{"compound": "CoFeTa4", "space_group": "I422", "method": "DFT-r2SCAN", "magnitude of the Fe spin magnetic moment with spin-orbit coupling [Bohr magnetons]": 1.75, "magnitude of the Co spin magnetic moment with spin-orbit coupling [Bohr magnetons]": 0.74}
{"compound": "Pt3Rh", "space_group": "I4/mmm", "method": "DFT-r2SCAN", "magnitude of the Rh spin magnetic moment with spin-orbit coupling [Bohr magnetons]": 0.80, "magnitude of the Pt spin magnetic moment with spin-orbit coupling [Bohr magnetons]": 0.29, "total spin magnetization with SOC [μB per formula unit]": 1.61}